First-principles data

U2Rh2In (P4/mbm), (100) surface, 3.8 Å film by PBEsol → WF 3.44 eV
Ir3Ti4 (P6_3/m) by r2SCAN → density of states N(E) averaged over approximately EF ± 0.4 eV 0.598 states/eV per atom
Ni4Pd4Rh (I4/mmm) by optPBE-vdW → density of states N(E) averaged over approximately EF ± 0.2 eV 1.433 states/eV per atom, DOS spin polarization near EF -63.72 %, largest local spin magnetic moment μ_spin 0.922 μ_B
PtSe6Sn2 (C2/m) by r2SCAN+rVV10 → unit-cell parameter a 13.72 Å, unit cell dimension b 3.799 Å, cell parameter along the c axis 8.810 Å, theoretical density 6.743 g/cm³, avg. NN distance rNN 2.600 Å, conventional unit-cell parameter β 103.6 °